Calculated properties

CoAl in Cm / SevenNet-0 (machine-learned potential) / formation energy per atom -0.47 eV atom⁻¹; vs expt.: CoAl (Pm-3m): formation enthalpy = -110 kJ/mol
Zn4InMnO7 in No. 194 / PBE+U / formation energy per atom -1.86 eV atom⁻¹
Al4In4Sb5As3 in P3m1 / PBE / formation energy per atom -0.16 eV atom⁻¹
Mg2GeSiN4 in No. 4 / PBE+D3 (remark: doubtful: it includes the strain energy of another functional's geometry) / formation energy per atom -1.07 eV atom⁻¹